scission of surface-bound CH2CC into surface-bound CH2C and a carbon adatom on Ru(0001) was studied in optB88-vdW//rev-vdW-DF2 (remark: not checked against measurements), where its reaction energy E_rxn, non-interacting separate adsorbates equals -0.57 eV.
CHCO(ads) → CHC(ads) + O(ads) on the Mo(110) surface was studied in RPBE//rev-vdW-DF2 (remark: not checked against measurements), where its reaction energy E_rxn, non-interacting separate adsorbates equals -1.78 eV.
Within HSE06-D3(BJ)//r2SCAN+rVV10, the reaction [C4H10O3P]* + Ru(chd)(CO)3 → [C4H10O3P]Ru(chd)(CO)2* + CO (Ru(chd)(CO)3 = tricarbonyl(1,3-cyclohexadiene)ruthenium) at a full inhibitor layer of butylphosphonic acid (bound by BuPO3H2 + OH* → PC4H10O3* + H2O; 3.4 per nm²), less one molecule per cell, on amorphous SiO2 with 4.1 OH per nm² (1.45 nm² cell) (remark: not checked against measurements; one patch of a glass that a learned potential made; the slab has a lower form) is found to have a reaction energy before product desorption, relative to the separated reactants of 0.49 eV and a net reaction energy with reactants and products at infinite separation of 0.71 eV.